A C atom (bonded to 3 H and Al, and to Hf of the surface) of intact adsorbed AlMe2(OiPr) on bare monoclinic HfO2(-111) (coverage 0.76 per nm²) was studied in HSE06 ΔSCF on r2SCAN+rVV10 geometries (remark: its lab check passed, but had no case like this), where its BE(C 1s) relative to E$_{vac}$ of the surface prior to adsorption (single-line experimental calibration) equals 288.80 eV.
Within r2SCAN, the cobalt-containing Σ = 5 (001) twist boundary in face-centred cubic Cu (substitutional solute on the Cu site, 1.56 atoms nm⁻²) is found to have a min. Co-Cu interatomic distance, d$_{min}$ of 2.58 Å, a net Bader charge of the Co solute atom of 0.24 e, a segregation-induced normal expansion of the grain boundary, relative to the undecorated boundary of 0.00 Å and a local magnetic moment on the Co solute of 1.93 μ_B.